DFT results

transition-state theory on optB88-vdW//r2SCAN+rVV10 (no better than guessing on published processes) run on clean Mo(110) vs. SiOCH modelled as methylated a-SiO2 with 2.8 Si-CH3/nm² and 1.4 OH/nm², initial uptake of bis(ethylcyclopentadienyl)ruthenium after the inhibitor ethanol (100 Pa; a layer with a one-molecule gap in each cell wherever it stays), at 10 Pa precursor (remark: r2SCAN+rVV10 missed its lab check on sticking probabilities; first steps on ideal surfaces, not a film's selectivity; one patch of a glass that a learned potential made; the slab may have a lower form; this approach missed its lab check on selectivity; uptake on Mo(110) is rough; uptake on SiOCH is rough) finished: log10 of the ratio of the uptake rate on Mo(110) to that on SiOCH at 250 °C = 7.1, log10 of the ratio of the uptake rate on Mo(110) to that on SiOCH at 350 °C = 5.1